{"compound": "Fe5IrPt2", "space_group": "I4/mmm", "method": "r²SCAN", "elastic constant (C11) [GPa]": 322, "elastic constant (C12) [GPa]": 125, "elastic constant (C13) [GPa]": 196, "elastic constant (C33) [GPa]": 225, "elastic constant (C44) [GPa]": 91.1, "elastic constant (C66) [GPa]": 64.2}
{"compound": "Sr2Ga3Sn", "space_group": "Fmmm", "method": "r²SCAN", "elastic constant (C11) [GPa]": 128, "elastic constant (C12) [GPa]": 9.7, "elastic constant (C13) [GPa]": 30.9, "elastic constant (C22) [GPa]": 78.4, "elastic constant (C23) [GPa]": 10.4, "elastic constant (C33) [GPa]": 128}